Simulation summary

Crystal; Symmetry; Method; Remark; Result
Cs2KLuAs2; Ibam; r2SCAN + spin-orbit coupling; -; "spin-splitting energy ΔE (VB) 0.00 meV; valence-band spin-splitting coefficient α 0.00 eV Å; spin splitting of the conduction band 0.00 meV; k-linear conduction-band spin-splitting coefficient 0.00 eV Å"
terbium antimonide; Fm-3m; r2SCAN+rVV10; -; "N_5d(E_F) of Tb in states/(eV·Tb atom) 0.13; N_5s(E_F) of Sb in states/(eV·Sb atom) 0.00; N_5p(E_F) of Sb in states/(eV·Sb atom) 0.093"
Ta-Nb-Fe compound TaNbFe2; Fm-3m; r²SCAN; metallic, and in good metals electrons carry most of the heat; "B/G ratio 2.67; longitudinal sound velocity 5.11 km s⁻¹; shear sound velocity 2.55 km s⁻¹; average sound speed v_avg 2.87 km s⁻¹; Θ_D 350 K; minimum lattice thermal conductivity 0.96 W/mK"
Pd2Cu2Al3; R-3m; r²SCAN; -; ρλ along the worst axis 12.4 ×10⁻¹⁶ Ω m²
Fr2WOCl5; I4mm; r2SCAN+U+rVV10 shifted to the HSE06 gap; -; "n_o(589 nm) 1.91; RI at 589 nm (along c) 1.94"
Tl5SbO5; Cmc21; HSE06; -; "computed min. direct gap 2.06 eV; computed band gap including spin-orbit coupling 1.98 eV; computed direct band gap with SOC 1.98 eV"
Fe-Ir compound Fe15Ir; Pm-3m; r²SCAN; -; "N(E_F) including spin-orbit coupling 0.71 per eV per atom; binding energy per atom relative to free atoms (SOC included) 4.76 eV per atom"
rubidium silver plutonium sulfide (Rb2Ag2PuS4); C2/m; r2SCAN+rVV10; -; CBM effective mass 7.10 m0
bismuth magnesium indium oxide (Bi2MgInO6); R3; r²SCAN; -; "m_e* in the ab plane 1.4 m0; electron effective mass m_e* along the c direction 3.8 m0"
C16H14NPS2; Pc; r2SCAN+rVV10; -; "phosphorus electric field gradient (V_zz) -12.7 ×10²¹ V/m²; η_Q(P) 0.22; nitrogen electric field gradient (V_zz) -5.49 ×10²¹ V/m²; η_Q(N) 0.12; magnitude of the N quadrupole coupling constant 2.71 MHz; N NQR frequency ν_NQR (highest line) 2.12 MHz"
NiCu2Au4; I4/mmm; r²SCAN; -; "nickel electric field gradient (V_zz) 0.62 ×10²¹ V/m²; η_Q(Ni) 0.00; magnitude of the Ni quadrupole coupling constant 2.41 MHz; Ni NQR frequency ν_NQR (highest line) 1.21 MHz; copper electric field gradient (V_zz) 1.55 ×10²¹ V/m²; η_Q(Cu) 0.22"
Pb3UO6; Pnma; r²SCAN; -; CBM effective mass 12.00 m0